crystal	symmetry	case	method	E_f [eV/atom]
Ba2ZrRuO6	P4/mmm	-	PBEsol	-2.6
LiCuBi2O6	R32	-	PBE	-0.9
As4Se5S	-	freestanding sheet	PBE	-0.1
TaSn3Se8	P2/m	freestanding sheet, layer count 1	PBE+D3(BJ)	-0.3